First-principles data

- gas-phase reaction AlH2Me → AlH + CH4: transition-state theory on ωB97M-V//PBE0-D3(BJ) (remark: not checked against measurements) log10 of the high-pressure-limit rate constant in s⁻¹ at 200 °C -21.3, log10 of the high-pressure-limit rate constant in s⁻¹ at 300 °C -15.2, log10 of the high-pressure-limit rate constant in s⁻¹ at 400 °C -10.9
- wurtzite GaN (space group P63mc), Ca on Ga's site next to interstitial F, charge -1, C1 symmetry, local vibrational mode: the 2nd highest of 9, mostly of atoms other than the defect's F: r2SCAN (remark: may lie within the host's longitudinal optical band) mode kinetic energy fraction on N at 2.33 Å from the defect's F 0.78, mode kinetic energy fraction on the defect F 0.06
- SrO-ended tetragonal SrTiO₃(001) after HF adsorption at 7.4 per nm² on the bare surface, removal of one surface atom as SrF2(g), surface area of 1.21 nm² per cell: RPBE//r2SCAN+rVV10 (remark: not checked against measurements; a rebuilt layer, which a real surface needn't reach; an upper bound) minimum removal energy over the sites sampled, any ligands coming from the surface 2.90 eV
- CoFe (equiatomic cobalt-iron) (space group Pm3̄m), under [100] uniaxial tensile stress: RPBE (remark: the same calculation in PBEsol missed its lab check; the functionals may not fail in the same way) tensile σ_ideal (first true-stress peak) 12.0 GPa
- a-Ga₂O₃, O atom (bonded to 3 Ga; 2.08 Å from the defect) at an O vacancy with one H 2.3 Å away (charge -1; as H on metal; the missing O was bonded to 3 Ga; the metals nearest to the vacant site are Ga at 1.0 Å, Ga at 1.7 Å, Ga at 3.0 Å, Ga at 3.5 Å and Ga at 3.6 Å): r2SCAN (remark: not checked against measurements; a learned potential made the glass; metals trap two of the electrons; includes a lasting rearrangement of the glass; without the cell's charged background, about 0.2 eV higher per unit of positive charge; with the core hole its sign may differ) initial-state O 1s core-level binding energy shift relative to the O average in the defect-free film 0.16 eV, initial-state contribution to the O 1s binding energy shift, referenced to the same atom with no defect present 0.25 eV
- Si (elemental silicon), Al-C pair (Al_Si–Cᵢ), net magnetization 1 μB (q = 0), 0 μB (q = -1), metastable geometry for q = -1: HISS (remark: such values missed their lab check) Franck–Condon shift dFC in charge state 0, from the geometry of charge state -1 0.13 eV, mean number of phonons emitted (Huang–Rhys factor) on relaxing in charge state 0 from the charge -1 geometry 3.5, effective phonon frequency ħΩ for charge state 0 in the 0/-1 configuration coordinate diagram 36 meV, Franck–Condon shift dFC in charge state -1, from the geometry of charge state 0 0.13 eV, mean number of phonons emitted (Huang–Rhys factor) on relaxing in charge state -1 from the charge 0 geometry 3.4, effective phonon frequency ħΩ for charge state -1 in the 0/-1 configuration coordinate diagram 38 meV
- Ga-Zn-O in the amorphous phase (Ga:Zn at. ratio 1:2), Ga atom (with a share of the trapped electrons; neighbours O at 1.94, 1.94 and 2.02 Å; nearest metal Zn at 2.43 Å; 1.6 Å from the defect) at an O vacancy holding one H (charge -1; as H on metal; the missing O was bonded to 1 Ga and 2 Zn; nearest metals Zn at 1.5 Å, Ga at 1.6 Å, Zn at 1.9 Å, Ga at 3.2 Å and Zn at 3.2 Å): r2SCAN (remark: not checked against measurements; a learned potential made the glass; metals trap two of the electrons, and in HSE06 such forms are almost never as stable as charge +1; without the cell's charged background, about 0.2 eV higher per unit of positive charge; with the core hole its sign may differ) initial-state Ga 1s core-level binding energy shift relative to the Ga average in the defect-free film -0.16 eV, initial-state contribution to the Ga 1s binding energy shift, referenced to the same atom with no defect present -0.07 eV
- AlN (aluminium nitride), Hf-Ti pair (Hf_Al–Ti_Al), charge +1, spin 1/2, about Cs symmetry, nucleus: N with 2 Al at 1.88 Å, 1 Hf at 2.01 Å and 1 Ti at 2.08 Å, 2.08 Å from the atom with the most spin: r2SCAN on HSE06 geometries (remark: in a test radical the isotropic part was over 25% off the all-electron value) ¹⁴N isotropic hyperfine coupling constant -1.94 MHz, ¹⁴N dipolar HFCC A_dip (A∥ = A_iso + 2A_dip) 1.64 MHz
- H-phase WTe₂ monolayer supported on a polar α-In₂Se₃-like Ga₂S₃ monolayer, 1×1 on 1×1 cells, the polar layer strained to fit, the polar layer's dipole towards H-WTe2, which lies on its fourfold side: rev-vdW-DF2 (remark: not checked against measurements) valence band offset (H-WTe2's edge minus the polar layer's) 0.393 eV, valence band edge of H-WTe2 relative to the vacuum below the polar layer -6.398 eV, conduction band offset (H-WTe2's edge minus the polar layer's) -0.085 eV, conduction band edge of H-WTe2 relative to the vacuum below the polar layer -5.256 eV
- 4H-SiC (space group P63mc), interstitial Au, 4H polytype, charge +1, on the Si site with 4 C at 1.89 to 1.90 Å, atom: C with 3 Si at 1.80 to 1.82 Å and 1 Au at 2.05 Å, 2.1 Å from the defect: HSE06 ΔSCF on r2SCAN geometries (remark: such values missed their lab check) C 1s binding energy shift with respect to the corresponding site in the pristine bulk -0.64 eV, C 1s core-level shift with respect to the site-averaged pristine bulk value -0.61 eV
- an O vacancy near the interface of amorphous La2O3 on amorphous HfO2, 3.2 Å into the amorphous HfO2 from interface 2, at a site bonded to 3 Hf: r2SCAN (remark: one site in one model; not converged with the cell's size; a lower structure may be missing; the same calculation in HSE06 missed its lab check) disproportionation energy U_eff for 2 D^q → D^(q+1) + D^(q−1), q = +1 0.15 eV
- ion-pair production in the gas phase (e + Mn(OH)(CO)₃ → CO⁺ + Mn(OH)(CO)₂⁻ + e): CCSD(T)//ωB97X-D3(BJ) (remark: not checked against measurements; some of this molecule's thresholds have a large triples correction; a ground state's spin is unsure) thermochemical threshold at 0 K 14.32 eV
- In-Ga-O in the amorphous phase (In:Ga at. ratio 3:1), In atom (bonded to 5 O at 2.01 to 2.19 Å), quenched, defect-free, sample ID 7: LAK on r2SCAN geometries (remark: such values missed their lab check, which had only other elements; a learned potential made the glass) ¹¹⁵In C_Q -88 MHz
- amorphous Hf2Si2O5N2, reaction Si-O + NH3 → Si-NH2 + H-O of one molecule with one Si-O bond, at one 1.65 Å bond picked as typical, with the attacked Si bonded to 2 O and 2 N, and the leaving O to 1 Si and 2 Hf at angles of 85° and 133° to the bond: r2SCAN on r2SCAN+rVV10 geometries (remark: barely checked against measurements; a learned potential made the glass; other bonds change too; probably about 0.2 eV too low, to judge by coupled cluster on molecules; the search is unsure in glasses with a metal; the highest of 2 saddles; includes a lasting rearrangement of the glass; a higher saddle may lie on the way) transition-state energy relative to the gas-phase molecule and pristine glass 3.26 eV
- the aqueous oxidation of the Si-H bond of Si(SiH3)3-H (a cluster model of silicon) by H2O2, no further explicit waters, etchant at 1 mol/L, one-step oxidation: ωB97M-V/SMD//B3LYP-D4 (remark: this method missed its lab check; a closed shell was kept, though an open one is lower; probably too high, as this functional overestimates saddles with a long O-O bond) electronic energy of the transition state relative to the separated reactants (Si-O forms, H-O forms, Si-H breaks, O-O breaks and H transfer) 162.0 kJ/mol
- Ta (elemental tantalum) (space group P4₂/mnm), interstitial C (Cᵢ) diffusion, at the highest-energy saddle point for 3D diffusion, C coordinated by 5 Ta: r2SCAN energy ħω of the lower of the two C modes transverse to the diffusion path (frozen lattice) 58 meV, ħω of C (stiffer of two modes perpendicular to the path, fixed host) 94 meV
- hydroxylated monoclinic ZrO2(-111), with 2.3 terminal OH, 2.3 bridging OH and 2.3 H2O per nm², reaction O-H* + Ti(OiPr)4 → O-Ti(OiPr)3* + iPrOH (first ligand exchange), 1.33 nm² cell: transition-state theory on ωB97M-V//r2SCAN+rVV10 (remark: r2SCAN+rVV10 missed its lab check on barriers; the products lie above the transition state) log10 of the surface reaction rate constant in s⁻¹, starting from the adsorbed state, at 100 °C 1.9, log10 of the surface reaction rate constant in s⁻¹, starting from the adsorbed state, at 200 °C 4.3, log10 of the surface reaction rate constant in s⁻¹, starting from the adsorbed state, at 300 °C 5.8, log10 of the surface reaction rate constant in s⁻¹, starting from the adsorbed state, at 400 °C 6.8
- MgCl₂(101̄4) slab, ligand transfer Cl* + Zn(CH3)2 → CH3* + ZnCl(CH3), which hands CH3 to a top Mg atom (originally bonded to 5 Cl), surface area of 1.56 nm² per cell: r2SCAN+rVV10 length of the newly formed C-Mg bond in the product 2.24 angstrom
- amorphous Ga-Zn oxide (Ga:Zn = 5:1), O atom (bonded to 3 Ga and 1 Zn; 2.62 Å from the defect) at interstitial H (charge -1; as H on metal; nearest metals Ga at 1.5 Å, Zn at 2.2 Å, Ga at 2.7 Å, Ga at 3.0 Å and Ga at 3.3 Å): r2SCAN (remark: such values missed their lab check; a learned potential made the glass; usually not the lowest form at this charge; includes a lasting rearrangement of the glass; the sign means little, as η is near 1) ¹⁷O QCC (C_Q) 4.45 MHz, η (EFG) 0.92
- a single Pt adatom on monolayer 1T-PtSe2, unreacted with the surface: PBEsol (remark: the same calculation in r2SCAN+rVV10 missed its lab check; rests on an intact structure that is metastable against reacting with the surface; the program warned about an electronic state) single-atom adsorption strength relative to the gas-phase atom (higher = more strongly bound) 3.67 eV
- defect-free freestanding 1H-MoS₂ monolayer with one Cl atom on it, at the point of landing: rev-vdW-DF2 on r2SCAN+rVV10 geometries total spin moment Ms 1 Bohr magnetons
- reaction HF + SiF₃(NHSiF₃) → SiF₄ + SiF₃(NH₂) in aqueous solution, 1 M undissociated species in pure water, implicit solvent only: DLPNO-CCSD(T)/CBS//B3LYP-D4 plus ωB97M-V/SMD solvation (remark: checked against only a few measurements; the continuum hydrates HF too weakly) Gibbs free energy change for the reaction at 25 °C -65.9 kJ/mol
- the reaction SiH3CH3* → SiH2CH3* + H* on Si-terminated CoSi2(111) precovered with 5.4 Co per nm², 1.12 nm² cell: optB88-vdW//rev-vdW-DF2 (remark: the same calculation in rev-vdW-DF2 missed its lab check on clean surfaces' barriers; the saddle has no imaginary mode on a rigid slab; it binds differently on the clean surface) transition-state energy relative to that on the clean surface, both referenced to the gas phase -1.90 eV
- TaAs (tantalum monoarsenide) (space group I4₁md), isolated 0.59 nm thick (001) slab, thickness: 4 atomic layers, termination: asymmetric (Ta on top), adsorbate: N (ordered, top side only), coverage: 8.4 atoms/nm²: r2SCAN N height above the topmost atom of the film 0.95 angstrom, shortest N–Ta adsorbate–substrate distance 1.97 angstrom